{"formula": "amorphous-phase InGaZnO4", "case": "O atom (bonded to 1 In, 1 Ga and 1 Zn at 1.84 to 2.13 Å), defect-free, quenched sample 8", "xc": "HSE06 on r2SCAN geometries", "remark": "such values missed their lab check; a learned potential made the glass; the sign means little, as η is near 1", "C_Q(¹⁷O) [MHz]": 3.62}
{"formula": "gas-phase reaction C6H5NH2 + Si(CH3)(OSiH3)3 → CH4 + Si(OSiH3)3(NHC6H5)", "case": "second reactant: a molecular model of a methyl; surface modeled: a low-k organosilicate", "xc": "r2SCAN-D4//ωB97X-D3(BJ)", "remark": "not checked against measurements", "H(products) − H(reactants) at 298 K [kJ mol⁻¹]": -72.0}
{"formula": "2H-WSe2", "case": "H_i-N_Se, 2H polytype, at the measured lattice, charge 0, C3v symmetry, atom: the defect's N, with 1 H and 3 W as neighbours", "xc": "r2SCAN meta-GGA", "on-site force constant along the stiffest axis (all other atoms fixed) [eV/Å²]": 58.3, "second-largest eigenvalue of the single-atom Hessian (all other atoms frozen) [eV/Å²]": 17.0, "on-site IFC (softest axis, other atoms fixed) [eV/Å²]": 16.7}
{"formula": "bare Mo(110) slab", "case": "reaction SiMe2(NMe2)2 → C6H17N2Si* + H* (by C-H scission; SiMe2(NMe2)2 = bis(dimethylamino)dimethylsilane), 1.12 nm² cell, gas at 10 Pa", "xc": "transition-state theory on optB88-vdW//r2SCAN+rVV10", "remark": "r2SCAN+rVV10 missed its lab check on sticking probabilities; with estimated vibrations", "decadic logarithm of the reverse reaction rate constant, k in s⁻¹, at 250 °C": 1.8, "log10 of the reactive sticking coefficient at 250 °C": 0.0}